InAl5As3Sb3 (P3m1); MACE-MPA-0 (machine-learned potential); lowest optical phonon at the zone centre (negative if imaginary) 32.32 cm⁻¹
Sn3AsO4F3 (R3); SevenNet-0 (machine-learned potential); lowest optical phonon at the zone centre (negative if imaginary) 49.08 cm⁻¹
Ti3Rh2NiGa2Al (Amm2); SevenNet-0 (machine-learned potential); lowest optical phonon at the zone centre (negative if imaginary) 75.41 cm⁻¹
ScRuZn5 (P4/mmm); PBEsol; lowest optical phonon at the zone centre (negative if imaginary) 40.63 cm⁻¹
Sc2CdGa2 (P4/mbm); PBEsol; lowest optical phonon at the zone centre (negative if imaginary) 53.75 cm⁻¹
Zr6CuP2 (P-62m); HSE06; lowest optical phonon at the zone centre (negative if imaginary) 122.9 cm⁻¹
PdNi8CuSn2 (P3m1); MACE-MPA-0 (machine-learned potential); lowest optical phonon at the zone centre (negative if imaginary) 46.53 cm⁻¹
CaCoCuSi2 (I-4m2); HSE06; lowest optical phonon at the zone centre (negative if imaginary) 153.5 cm⁻¹
YSc2InN4 (P2/m); PBEsol; lowest optical phonon at the zone centre (negative if imaginary) 113.5 cm⁻¹
Mo3Co2Ni (P-6m2); PBEsol; lowest optical phonon at the zone centre (negative if imaginary) 74.53 cm⁻¹
HgZn3S2Te2 (R3m); PET-MAD-S 1.6 (machine-learned potential); lowest optical phonon at the zone centre (negative if imaginary) 23.72 cm⁻¹
ScTl3C3 (P63/mmc); PBEsol; lowest optical phonon at the zone centre (negative if imaginary) -172.0 cm⁻¹
Pt2NiAg3 (C2/m); PBEsol; lowest optical phonon at the zone centre (negative if imaginary) 73.26 cm⁻¹
Ti6CO2 (P-31m); PET-MAD-S 1.6 (machine-learned potential); lowest optical phonon at the zone centre (negative if imaginary) 163.3 cm⁻¹
Mo2SSe3 (P3m1), (0001) in-plane biaxial strain of +1.5%; rev-vdW-DF2; lowest optical phonon at the zone centre (negative if imaginary) 26.67 cm⁻¹
H5AsCl2 (Imm2); PBEsol+D3; lowest optical phonon at the zone centre (negative if imaginary) 26.07 cm⁻¹
C6Al2Cl10N2S4 (P-1), under 2 GPa; PET-OMAD-S+D3(BJ) (machine-learned potential); lowest optical phonon at the zone centre (negative if imaginary) 35.12 cm⁻¹
SrCaY2O8 (Cm); MACE-MPA-0 (machine-learned potential); lowest optical phonon at the zone centre (negative if imaginary) 94.63 cm⁻¹
In3GaTe2Se2 (R3m); PET-OMat-S+D3(BJ) (machine-learned potential); lowest optical phonon at the zone centre (negative if imaginary) 19.15 cm⁻¹
Al8PAs4Sb3 (R3m); PET-MAD-S 1.6 (machine-learned potential); lowest optical phonon at the zone centre (negative if imaginary) 32.25 cm⁻¹
Fe7Al (I4/mmm); LDA; lowest optical phonon at the zone centre (negative if imaginary) 190.4 cm⁻¹
Cu2RhAl3 (P4/mmm); BEEF-vdW; lowest optical phonon at the zone centre (negative if imaginary) 110.0 cm⁻¹
LaIrAg (Imma); HSE06; lowest optical phonon at the zone centre (negative if imaginary) 30.57 cm⁻¹
In4AlP3As2 (I-4m2); MACE-MPA-0 (machine-learned potential); lowest optical phonon at the zone centre (negative if imaginary) 52.03 cm⁻¹
Cs2NaMnH6 (P-3m1); MACE-MPA-0 (machine-learned potential); lowest optical phonon at the zone centre (negative if imaginary) 45.45 cm⁻¹
HfPdNiAl (P63mc); SevenNet-0 (machine-learned potential); lowest optical phonon at the zone centre (negative if imaginary) 68.10 cm⁻¹
SnF4 (tin(IV) fluoride) (C2/c); rVV10; lowest optical phonon at the zone centre (negative if imaginary) 107.5 cm⁻¹
La2Ni4GeSb3 (P-4m2); SevenNet-0 (machine-learned potential); lowest optical phonon at the zone centre (negative if imaginary) -30.82 cm⁻¹
C40 chromium disilicide, uniaxial strain ε = +0.5% along [0001]; PBEsol; lowest optical phonon at the zone centre (negative if imaginary) 205.1 cm⁻¹
Ti3Cr3CN5 (P3m1); MACE-MPA-0 (machine-learned potential); lowest optical phonon at the zone centre (negative if imaginary) -37.84 cm⁻¹
Ni4Cu3 (I4/mmm); PBEsol; lowest optical phonon at the zone centre (negative if imaginary) 87.62 cm⁻¹
Ba3Al2Ge2 (Immm); HISS; lowest optical phonon at the zone centre (negative if imaginary) 53.65 cm⁻¹